Compound	System	Functional	Remark	Segregation energy from layer 8 to the surface layer, negative if favorable [eV]	Segregation energy from the eighth atomic layer to the second atomic layer (a fourfold site next to two anions) (negative if favourable) [eV]	Segregation energy from the eighth atomic layer to the second atomic layer (a threefold site next to one anion) (negative if favourable) [eV]	Energy change on moving the substituent from the eighth atomic layer to the fourth (negative if favourable) [eV]	Segregation energy to the sixth atomic layer, referenced to the eighth layer (negative if favorable) [eV]
clean AlAs(001)-c(4×4)β	neutral C atom on As's site, 1.28 nm² cell	rev-vdW-DF2//r2SCAN+rVV10	r2SCAN+rVV10 missed its lab check; a carrier lies partly on the slab's underside; may include the trapping of the dopant's carrier	0.91	0.17	0.34	-0.50	0.00